Simulation summary

* hexagonal VWC2 (space group P63/mmc, hexagonal): r²SCAN formation energy -0.2 eV/atom
* NiVO(OH)4·H2O (space group P1): r2SCAN+U+rVV10 formation energy -1.4 eV/atom
* tetragonal Hf5Be2P (space group I4/mcm, tetragonal): r²SCAN formation energy -0.4 eV/atom
* orthorhombic ScOsB2 (space group Pnma, orthorhombic): PBE formation energy -0.7 eV/atom